LDA on r2SCAN+rVV10 geometries run on vacuum-separated Hf0.5Zr0.5O2 (001) slab containing 6 cation planes and constructed from the non-centrosymmetric orthorhombic structure (space group Pca2_1), polar axis c, Hf and Zr in alternate planes, with 1 × (O replaced by NH) on each face per 26 Å² cell, faces named by its polarization as cut (remark: not checked against measurements; the film left that phase as it relaxed, and what it became depends on the search; sensitive to the arrangement of H) finished: vacuum level at the polarization's positive face minus that at its negative face = 0.31 eV
LDA on r2SCAN+rVV10 geometries run on vacuum-separated HfO2 (101) slab containing 10 cation planes and constructed from the non-centrosymmetric orthorhombic structure (space group Pca2_1), c as the polar axis, unpassivated (remark: not checked against measurements; it may have no barrier to the lower form; only metastable) finished: vacuum level at the polarization's positive face minus that at its negative face = -3.23 eV
LDA on r2SCAN+rVV10 geometries run on vacuum-separated ZrO2 (001) slab containing 8 cation planes and constructed from the non-centrosymmetric orthorhombic structure (space group Pca2_1), polar axis c, each side gains 2 H2O for every 27 Å² cell, face names follow the film's polarization when cut (remark: not checked against measurements; the film left that phase as it relaxed, and what it became depends on the search; sensitive to the arrangement of H) finished: vacuum level at the polarization's positive face minus that at its negative face = -0.69 eV